ordered Hf0.5Zr0.5O2 (Pc, No. 7), Hf-site Ta (TaHf), total magnetic moment 0 μB for q = -3 and 1 μB for q = -4 / HISS (remark: the host also self-traps holes; such values missed their lab check) / photon energy of vertical emission on hole capture at charge -4, if radiative: 4.90 eV